crystal	space group	case	method	result
Sc2InS	R3m	+2.25% shear strain between [0001] and [1-100]	PBEsol	density of states within about 0.2 eV of the Fermi level 0.546 states/eV per atom; mean Fermi velocity 3.599 10⁵ m/s; energy relative to the unstrained cell 1.768 meV/atom; shear stress 1.256 GPa
Nb7Co	Im-3m, no. 229	-	HSE06	density of states within about 0.2 eV of the Fermi level 0.833 states/eV per atom; spin polarisation near the Fermi level 15.83 %; largest spin moment on one atom 1.840 μB